compound; case; theory; remark; result
gas-phase dissociation Rh(acac)(chd)⁺ → Rh(acac)⁺ + chd; acac: acetylacetonato, chd: 1,3-cyclohexadiene; ωB97M-V//ωB97X-D3(BJ); not checked against measurements; dissociation energy at 0 K 2.97 eV
(110)-oriented germanium with hydrogen surface termination outside the reaction site; gain peak (mostly the Si-H stretch of SiH2 bonded to Ge and Si) in the infrared difference spectrum (after less before, reacting groups only, field normal to the surface, 20 cm-1 line width) of the step Si2H6(g) → Si2H5* + H* (at two bonded surface atoms (bare Ge and bare Ge)), 1.4 nm² supercell; r2SCAN+rVV10; "not checked against measurements; this method's intensities are noisy on Si and Ge, and weak ones by twofold or more; the product may have lower forms"; infrared intensity gained (per cell, as that of one line of the same height) 7.4 km/mol
anatase cell of 16 TiO₂ units with 1 Ca and 2 Ta occupying Ti positions; relaxed to zero stress, lowest-energy configuration sampled, SG P1; GGA-PBEsol; not checked against measurements; "lowest zone-center optical phonon (48-atom cell, no LO-TO splitting) 52 cm-1; highest zone-center optical phonon (48-atom cell, no LO-TO splitting) 921 cm-1"
(100) face of bare copper; ordered monolayer of the thiol C10H5F17S (R-SH → RS* + ½ H2, R = 1H,1H,2H,2H-perfluorodecyl), molecular coverage 3.16 nm⁻², 1 per periodic cell; rev-vdW-DF2; "this kind of calculation missed its lab check; without the metal adatoms that real thiolates bind; such tilts were far too large"; tilt of the tails from the surface normal 43 degrees